DFT results

Tl2Cu2GeTe4 in Fmm2 | DFT (PBEsol) (remark: without LO-TO splitting) | ω_max(Γ) 210 cm-1